Simulation summary

| crystal | space group | case | functional | defect formation energy at the valence band maximum (q = +3) [eV] | defect formation energy at the valence band maximum (q = +2) [eV] | defect formation energy at the valence band maximum (q = 0) [eV] | defect formation energy at the valence band maximum (q = -1) [eV] | defect formation energy at the valence band maximum (q = -2) [eV] |
|---|---|---|---|---|---|---|---|---|
| MgCdSe2 | P-4m2 | Cd vacancy, in the growth that favours it most | r2SCAN+rVV10 with HSE06 band edges | 1.69 | 1.40 | 2.79 | 3.20 | 4.72 |